First-principles data

| Compound | Symmetry | Theory | Result |
|---|---|---|---|
| Cd1 O3 Sn1 | R3c, no. 161 | MACE-MPA-0 (machine-learned potential) | shear modulus (Hill average) 66.94 GPa; Young's modulus (Hill average) 174.4 GPa; elastic constant C11 273.7 GPa; elastic constant C12 130.4 GPa; elastic constant C13 96.53 GPa; elastic constant C33 176.0 GPa |
| Ni5 Pd7 | C2/m, no. 12 | MEAM (force field) | shear modulus (Hill average) 58.99 GPa; Young's modulus (Hill average) 160.2 GPa; Poisson's ratio (Hill average) 0.358; longitudinal speed of sound in a polycrystal 4.988 km/s; transverse speed of sound in a polycrystal 2.344 km/s; elastic Debye temperature 330.8 K |
| Al8 Co1 Ni1 Pt2 Ru4 | I4/mmm, no. 139 | PET-OMat-S (machine-learned potential) | shear modulus (Hill average) 96.11 GPa; Young's modulus (Hill average) 245.2 GPa; highest zone-centre vibration of the computed cell 380.9 cm⁻¹; energy of mixing from Ru2PtCoAl4 and Ru2PtNiAl4 in the P4/mmm structure -2.141 meV/atom; Poisson's ratio (Hill average) 0.276; longitudinal speed of sound in a polycrystal 5.969 km/s |
| Ag1 Pb2 S4 Y1 | P2/m, no. 10 | r²SCAN | shear modulus (Hill average) 27.43 GPa; Young's modulus (Hill average) 72.29 GPa; Poisson's ratio (Hill average) 0.318; longitudinal speed of sound in a polycrystal 4.002 km/s; transverse speed of sound in a polycrystal 2.069 km/s; elastic Debye temperature 239.2 K |